According to DFT-r2SCAN, the dilute limit of W doping in CoGe2 (Cmce) has a solution energy of W of 0.20 eV, an enthalpy of solution of W at saturation of 0.20 eV and a relaxation volume of the W solute of 1.0 Å3.
According to DFT-r2SCAN, the dilute limit of W doping in Hf2Ti2N3 (C2/m) has a solution energy of W of 1.93 eV, an enthalpy of solution of W at saturation of 1.96 eV and a relaxation volume of the W solute of -0.6 Å3.
At the DFT-r2SCAN level, the dilute limit of W doping in Hf2Nb2Rh (I4/mmm) shows a solution energy of W of -0.12 eV, an enthalpy of solution of W at saturation of 0.12 eV and a relaxation volume of the W solute of -2.9 Å3.
At the DFT-r2SCAN level, the dilute limit of W doping in Hf2Zr2N3 (C2/m) shows a solution energy of W of 2.37 eV, an enthalpy of solution of W at saturation of 2.53 eV and a relaxation volume of the W solute of -5.0 Å3.